## PbSe5Sn4 (space group I4/m)
PET-OMAD-S (machine-learned potential) results
B0: 50 GPa

## BaNaP (space group P-62m)
GGA-PBEsol results
B0: 36 GPa